Computed values

DFT-PBEsol predicts that In3GaAsSb3 [R3m] has a single-crystal elastic constant C44 of 20.76 GPa, a Poisson's ratio from the Hill-averaged bulk and shear moduli of 0.291, an empirical-model Hv of 3.438 GPa, an aggregate compressional wave velocity VP of 3.707 km s⁻¹, an isotropic aggregate VS of 2.011 km s⁻¹ and a Debye temperature derived from elastic moduli of 211.5 K.
PET-OMAD-S (machine-learned potential) gives MgCd5ZnTe7 [R3m] a single-crystal elastic constant C44 of 11.48 GPa, a Poisson's ratio from the Hill-averaged bulk and shear moduli of 0.348, an aggregate compressional wave velocity VP of 3.249 km s⁻¹, an isotropic aggregate VS of 1.569 km s⁻¹ and a Debye temperature derived from elastic moduli of 163.3 K.
PET-OMAD-S (machine-learned potential) predicts that Cd6S5Se [R3m] has a single-crystal elastic constant C44 of 13.72 GPa, a Poisson's ratio from the Hill-averaged bulk and shear moduli of 0.374, an aggregate compressional wave velocity VP of 4.005 km s⁻¹, an isotropic aggregate VS of 1.798 km s⁻¹ and a Debye temperature derived from elastic moduli of 205.8 K.
MACE-MPA-0 (machine-learned potential) predicts that Ta5VPt2 [P-4m2] has a single-crystal elastic constant C44 of 94.79 GPa, a Poisson's ratio from the Hill-averaged bulk and shear moduli of 0.330, an aggregate compressional wave velocity VP of 5.039 km s⁻¹, an isotropic aggregate VS of 2.539 km s⁻¹ and a Debye temperature derived from elastic moduli of 331.3 K.
SevenNet-l3i5 (machine-learned potential) predicts that IrPtNi3Al5 [P4mm] has a single-crystal elastic constant C44 of 50.90 GPa, a Poisson's ratio from the Hill-averaged bulk and shear moduli of 0.401, an aggregate compressional wave velocity VP of 4.924 km s⁻¹, an isotropic aggregate VS of 1.998 km s⁻¹ and a Debye temperature derived from elastic moduli of 286.6 K.
MACE-MPA-0 (machine-learned potential) gives MnPd2In [I4/mmm] (remark: doubtful: it relaxed to a cell whose proportions differ from the given one's by over 8%) a single-crystal elastic constant C44 of 74.33 GPa, a Poisson's ratio from the Hill-averaged bulk and shear moduli of 0.353, an aggregate compressional wave velocity VP of 4.358 km s⁻¹, an isotropic aggregate VS of 2.076 km s⁻¹ and a Debye temperature derived from elastic moduli of 273.4 K.
EAM (force field) gives FePtPdCo [I-4m2] a single-crystal elastic constant C44 of 96.97 GPa, a Poisson's ratio from the Hill-averaged bulk and shear moduli of 0.372, an aggregate compressional wave velocity VP of 4.657 km s⁻¹, an isotropic aggregate VS of 2.101 km s⁻¹ and a Debye temperature derived from elastic moduli of 300.4 K.
PET-OMat-S (machine-learned potential) predicts that Mg2Y3Al [P-3m1] has a single-crystal elastic constant C44 of 26.27 GPa, a Poisson's ratio from the Hill-averaged bulk and shear moduli of 0.232, an aggregate compressional wave velocity VP of 4.870 km s⁻¹, an isotropic aggregate VS of 2.875 km s⁻¹ and a Debye temperature derived from elastic moduli of 320.8 K.